Simulation summary

r2SCAN+rVV10 predicts that a substrate-free HfO2 film 7 cation layers thick, cut parallel to the (112) plane of the tetragonal P42/nmc crystal (indexing cell: 3.6 × 3.6 × 5.2 Å, adsorbates: none) (remark: not checked against measurements; the film left that phase as it relaxed, and what it became depends on the search) has a mean bond length in cation layer 7 (counted from the face with the higher vacuum level) of 2.063 Å. r2SCAN+rVV10 gives a free-standing (101) film of 8 cation layers cut from polar orthorhombic (Pca21) Hf0.5Zr0.5O2 (polar axis c, Hf and Zr in alternate planes, with 3 H2O taken up on each face and 1 × (H⁺ taken off on the positive face and H⁺ added on the negative face) per 37 Å² cell) (remark: not checked against measurements) a mean bond length in cation layer 7 (counted from the polarization's positive face) of 2.143 Å and a mean bond length in cation layer 8 (counted from the polarization's positive face) of 2.122 Å. r2SCAN+rVV10 predicts that a Pca2_1 ZrO2 (001) slab in vacuum (8 cation layers) (c as the polar axis, each termination takes up 2 H2O per cell of area 27 Å², terminations named for their as-cleaved polarity) (remark: not checked against measurements; the film left that phase as it relaxed, and what it became depends on the search) has a mean bond length in cation layer 7 (counted from the polarization's positive face) of 2.127 Å and a mean bond length in cation layer 8 (counted from the polarization's positive face) of 2.130 Å.